DFT results

r2SCAN+rVV10 with HSE06 band edges gives cubic GaP(110)/monoclinic HfSe3(001) a valence-band offset (film minus the substrate) of 0.576 eV and a conduction-band offset (film minus the substrate) of 1.96 eV.

r2SCAN+rVV10 with HSE06 band edges predicts that Pnma SrGd2O4(001) on Ibam Na3AgO2(112) (remark: 4f levels left out) has a valence-band offset (film minus the substrate) of -1.82 eV and a conduction-band offset (film minus the substrate) of 0.975 eV.